Calculated properties

tetragonal Sr2TiO4(001) with a tetragonal ZnSnP2(100) overlayer / r2SCAN+rVV10 / work of separation: 0.345 J m-2 / minimum interfacial distance: 1.66 Å / interface dipole: 3.23 eV
B1 MgO(100) with a Mn5Si3-type Y5Si3(10-10) overlayer / r2SCAN+rVV10 (remark: this method failed a lab check: work of separation) / work of separation: 0.764 J m-2
β-Li3Sb(111) with a bct In(110) overlayer / r2SCAN+rVV10 (remark: this method failed a lab check: work of separation) / work of separation: 0.776 J m-2
hexagonal InN(0001)B with a cubic Ir(111) overlayer, fit 2 / r2SCAN+rVV10 (remark: this method failed a lab check: work of separation) / work of separation: 2.89 J m-2
orthorhombic SrCO3(100) with a cubic ZnS(100) overlayer, fit 3 / r2SCAN+rVV10 / work of separation: 0.831 J m-2 / minimum interfacial distance: 1.97 Å / interface dipole: 2.49 eV
hexagonal CdS(10-10) with a tetragonal PbClF(001) overlayer / r2SCAN+rVV10 / work of separation: 0.340 J m-2 / minimum interfacial distance: 3.01 Å / interface dipole: 0.189 eV
hexagonal Ta2AlC(0001) with a tetragonal TiAl(101) overlayer / r2SCAN+rVV10 / work of separation: 4.68 J m-2 / minimum interfacial distance: 2.66 Å / ΔΦ (TiAl relative to Ta2AlC): -0.714 eV
trigonal MgCl2(0001) with a trigonal MgO2H2(0001) overlayer / r2SCAN+rVV10 / work of separation: 0.190 J m-2 / minimum interfacial distance: 2.41 Å / interface dipole: 0.0332 eV
orthorhombic perovskite BaTiO3(010) with a cubic RbF(100) overlayer, fit 3 / r2SCAN+rVV10 / work of separation: 0.628 J m-2 / minimum interfacial distance: 2.13 Å / interface dipole: -3.05 eV
Fm-3m SrSe(100) on I4/mmm Ba2HfS4(001) / r2SCAN+rVV10 / work of separation: 0.418 J m-2 / minimum interfacial distance: 3.13 Å / interface dipole: 0.156 eV
tetragonal MgSiAs2(001) with a cubic RbF(100) overlayer / r2SCAN+rVV10 / work of separation: 0.144 J m-2 / minimum interfacial distance: 2.95 Å / interface dipole: -0.439 eV
cubic BeS(110) with a hexagonal Ba4Ta2O9(10-10) overlayer / r2SCAN+rVV10 / work of separation: 0.155 J m-2 / minimum interfacial distance: 3.07 Å / interface dipole: -0.150 eV
Fm-3m MgO(100) on Pnma SnS(100) / r2SCAN+rVV10 / work of separation: 0.441 J m-2 / minimum interfacial distance: 3.04 Å / interface dipole: -0.255 eV
L-Mg2NF(001) with a cubic CaS(100) overlayer / r2SCAN+rVV10 / work of separation: 1.21 J m-2 / minimum interfacial distance: 2.48 Å / interface dipole: 0.166 eV
orthorhombic ZnAs(100) with a cubic SrO(100) overlayer / r2SCAN+rVV10 / work of separation: 0.444 J m-2 / minimum interfacial distance: 1.96 Å / interface dipole: -2.23 eV
orthorhombic Ge2ON2(110) with a face-centered cubic Pt(110) overlayer / r2SCAN+rVV10 (remark: this method failed a lab check: work of separation) / work of separation: 2.17 J m-2